Calculated properties

The P-vacancy pair (PC–VSi) in 4H-silicon carbide (space group P6_3mc, no. 186) (at the hexagonal Si site and the quasi-cubic C site, total magnetic moment 0 μB (charge -1) and 1 μB (charge -2), metastable state of charge -2) was studied in r²SCAN (remark: the same atoms are lower as another defect; such values missed their lab check), where its emission width at 0 K (hole capture at charge -2) equals 0.33 eV.
Within HSE06 on r²SCAN geometries, an O atom (bonded to 1 Ga and 2 Zn; to 2 Ga and 2 Zn without the defect; 2.38 Å from the defect) at an O vacancy (charge +2; the missing O was bonded to 1 In, 1 Ga and 1 Zn; nearest metals In at 2.4 Å, Zn at 2.5 Å, Ga at 3.0 Å, Ga at 3.4 Å and Zn at 3.8 Å) in a-InGaZnO4 at a low density of 4.75 g/cm³ (remark: such values missed their lab check; a learned potential made the glass; includes a lasting rearrangement of the glass) is found to have a quadrupole coupling C_Q of ¹⁷O of 4.84 MHz.